elpasolite Cs2KBiF6 by r2SCAN+rVV10 → magnetic moment 0.00 μB per atom
CsSiPTe (space group C2, No. 5) by r2SCAN+rVV10 → magnetic moment 0.00 μB per atom
NaLaMgWO6 (space group R3, No. 146) by r²SCAN → magnetic moment 0.00 μB per atom
LiReO4 (space group P2/c, No. 13) by r2SCAN+rVV10 → magnetic moment 0.00 μB per atom
SrBeSi (space group P63/mmc, No. 194) by r²SCAN → magnetic moment 0.00 μB per atom
Rb2AgScCl6 (space group Fm-3m, No. 225) by r2SCAN+rVV10 → magnetic moment 0.00 μB per atom
Sc2ReAg2 (space group I4/mmm, No. 139) by r²SCAN → magnetic moment 0.00 μB per atom
LiSc3Zn8 (space group Pmmm, No. 47) by r2SCAN+rVV10 → magnetic moment 0.00 μB per atom
Zn3WN4 (space group P-43m, No. 215) by LDA → magnetic moment 0.00 μB per atom
NaIr(SO4)2 (space group P-3) by r²SCAN → magnetic moment 0.00 μB per atom
ScVB4 (space group Cmmm) by r²SCAN → magnetic moment 0.00 μB per atom
Cd2OCl2 (space group Fddd, No. 70) by r2SCAN+rVV10 → magnetic moment 0.00 μB per atom
L21 Au2CuAl by r²SCAN → magnetic moment 0.00 μB per atom
MoSeS (space group P-3m1, No. 164) by r2SCAN+rVV10 → magnetic moment 0.00 μB per atom
N3Br (space group Pmc21, No. 26) by vdW-DF2 → magnetic moment 0.00 μB per atom
AcGa2 (space group P6/mmm, No. 191) by PBEsol → magnetic moment 0.00 μB per atom
Cs2Pd3H2 (space group R-3m) by r²SCAN → magnetic moment 0.00 μB per atom
Lu2GeS4 (space group C2/m) by r2SCAN+rVV10 → magnetic moment 0.00 μB per atom
Li3AuS2 (space group Ibam, No. 72) by r2SCAN+D4 → magnetic moment 0.00 μB per atom
YP2O6F (space group Imma, No. 74) by r²SCAN → magnetic moment 0.00 μB per atom
CsZnPS4 (space group P4/n, No. 85) by r2SCAN+rVV10 → magnetic moment 0.00 μB per atom
Li2SrSiTe4 (space group I-42m, No. 121) by r2SCAN+rVV10 → magnetic moment 0.00 μB per atom
NaAg2Cl3 (space group I4/mmm, No. 139) by r²SCAN → magnetic moment 0.00 μB per atom
Ta2Pt2GaAl (space group P-4m2) by r²SCAN → magnetic moment 0.00 μB per atom